Simulation summary

r²SCAN+rVV10 run on BaGeP₂S₆ (space group P2₁, no. 4) finished: mass density = 3.18 g/cc, energy relative to competing phases = 29 meV per atom, E_coh = 4.01 eV per atom
vdW-DF3-opt2 run on YOBr (space group P4/nmm) finished: mass density = 5.17 g/cc, energy relative to competing phases = -100 meV per atom
r2SCAN run on NbZn₂Al (space group P4/mmm, no. 123) finished: mass density = 6.93 g/cc, energy relative to competing phases = -27 meV per atom, E_coh = 3.57 eV per atom, electronic DOS g(EF) = 0.21 per eV per atom
r²SCAN+rVV10 run on BaAu₂GeS₄ (space group I222, no. 23) finished: mass density = 6.17 g/cc, energy relative to competing phases = 16 meV per atom, E_coh = 4.14 eV per atom
r²SCAN+rVV10 run on AuScS₂ (space group R-3m, no. 166) finished: mass density = 5.69 g/cc
r2SCAN run on K₁₄Cd₉Tl₂₁ (space group P-62m, no. 189) finished: mass density = 6.47 g/cc, energy relative to competing phases = -8 meV per atom, E_coh = 1.66 eV per atom, electronic DOS g(EF) = 0.17 per eV per atom
r2SCAN run on CsCl-type YbZn finished: mass density = 8.89 g/cc, energy relative to competing phases = -46 meV per atom, E_coh = 2.11 eV per atom, electronic DOS g(EF) = 0.87 per eV per atom
r²SCAN+rVV10 run on RbBO₂ (space group R-3c, no. 167) finished: mass density = 3.41 g/cc, energy relative to competing phases = -43 meV per atom, E_coh = 5.68 eV per atom
r2SCAN run on GeF₄ (space group I-43m, no. 217) finished: mass density = 3.15 g/cc, energy relative to competing phases = -601 meV per atom, E_coh = 4.01 eV per atom [observed: density 3.148 g/cm³ (solid)]
PBEsol run on Mo₂NH (space group I4₁/amd, no. 141) finished: mass density = 9.29 g/cc, electronic DOS g(EF) = 0.46 per eV per atom
r²SCAN+rVV10 run on Rb3H2(OH) (space group Pm) finished: mass density = 3.10 g/cc, energy relative to competing phases = 21 meV per atom, E_coh = 2.53 eV per atom
r2SCAN run on RhSn2 (space group I4/mcm) finished: mass density = 9.56 g/cc, energy relative to competing phases = 51 meV per atom, E_coh = 4.34 eV per atom, electronic DOS g(EF) = 0.39 per eV per atom [observed: RhSn2 (CoGe2 type): density 9.39 g/cm³ (low-temperature form)]